First-principles data

vapor-phase elimination of atomic F from C5F12 to give CF3CFCF2CF2CF3, parent molecule: perfluoropentane by B2GP-PLYP-D3(BJ)//ωB97X-D3(BJ) (remark: not checked against measurements) -> bond dissociation energy at 0 K 4.80 eV
reaction LaCl3(NH3)(g) → LaCl3(g) + NH3(g) by PBE0-D3(BJ)//ωB97X-D3(BJ) (remark: not checked against measurements) -> bond dissociation energy at 0 K 1.22 eV